Calculated properties

| crystal | symmetry | method | electronic density of states near the Fermi level (within about 0.2 eV) [states/eV per atom] |
|---|---|---|---|
| orthorhombic Ni$_{3}$Zn$_{3}$GaPb | Amm2, orthorhombic | DFT-r2SCAN | 0.468 |